Calculated properties

the gas-phase dissociation n-C5H12 → nPr + C2H5 (parent molecule: pentane) was studied in CCSD(T)//ωB97X-D3(BJ) (remark: not checked against measurements), where its bond dissociation energy at 0 K equals 3.73 eV.
Within PBE0-D3(BJ)//ωB97X-D3(BJ), the gas-phase dissociation B(CH2tBu)Cl2 → BCl2 + CH2tBu (remark: not checked against measurements) is found to have a bond dissociation energy at 0 K of 4.25 eV.
Within PBE0-D3(BJ)//ωB97X-D3(BJ), the gas-phase dissociation SiMe(NH2)3 → Si(NH2)3 + CH3 (remark: not checked against measurements) is found to have a bond dissociation energy at 0 K of 3.85 eV.
Within B2GP-PLYP-D3(BJ)//ωB97X-D3(BJ), the Co(CO)3 + Br channel of gas-phase CoBr(CO)3 dissociation (remark: not checked against measurements; a ground state's spin is unsure; spin-contaminated) is found to have a bond dissociation energy at 0 K of 3.24 eV.
bond breaking in a free YS molecule to give neutral Y and S atoms was studied in CCSD(T)//ωB97X-D3(BJ) (remark: not checked against measurements; an atom's spin-orbit lowering may be too small), where its bond dissociation energy at 0 K equals 5.26 eV.
the gas-phase dissociation BF3(py) → BF2(py) + F (py: pyridine) was studied in r2SCAN-D4//ωB97X-D3(BJ) (remark: not checked against measurements), where its bond dissociation energy at 0 K equals 5.64 eV.
the MoH3 + H channel of gas-phase MoH4 dissociation was studied in ωB97M-V//ωB97X-D3(BJ) (remark: not checked against measurements), where its bond dissociation energy at 0 K equals 2.45 eV.
the gas-phase dissociation IrCl3(NH2) → IrCl3 + NH2 was studied in CCSD(T)//ωB97X-D3(BJ) (remark: not checked against measurements), where its bond dissociation energy at 0 K equals 2.65 eV.
Within B2GP-PLYP-D3(BJ)//ωB97X-D3(BJ), the gas-phase dissociation ZnMeI → ZnI + CH3 (remark: not checked against measurements) is found to have a bond dissociation energy at 0 K of 2.98 eV.
Within PBE0-D3(BJ)//ωB97X-D3(BJ), gas-phase CF3CHF fragmentation yielding CF3 and CHF (parent molecule: 1,2,2,2-tetrafluoroethyl radical) (remark: not checked against measurements) is found to have a bond dissociation energy at 0 K of 4.07 eV.
the gas-phase dissociation PH2Ph → PHPh + H was studied in r2SCAN-D4//ωB97X-D3(BJ) (remark: not checked against measurements), where its bond dissociation energy at 0 K equals 3.06 eV.
Within r2SCAN-D4//ωB97X-D3(BJ), the HfCl3 + I channel of gas-phase HfCl3I dissociation (remark: not checked against measurements) is found to have a bond dissociation energy at 0 K of 3.70 eV.
gas-phase InCl2(AsH3) fragmentation yielding InCl2 and AsH3 was studied in r2SCAN-D4//ωB97X-D3(BJ) (remark: not checked against measurements), where its bond dissociation energy at 0 K equals 0.37 eV.
Within CCSD(T)//ωB97X-D3(BJ), the gas-phase dissociation Al(MeCp) → Al + MeCp (remark: not checked against measurements) is found to have a bond dissociation energy at 0 K of 3.94 eV.
the gas-phase dissociation BMe2(OAc) → BMe2 + OAc was studied in ωB97M-V//ωB97X-D3(BJ) (remark: not checked against measurements), where its bond dissociation energy at 0 K equals 5.83 eV.
Within r2SCAN-D4//ωB97X-D3(BJ), the gas-phase dissociation SiBrI3 → SiBrI2 + I (remark: not checked against measurements) is found to have a bond dissociation energy at 0 K of 2.71 eV.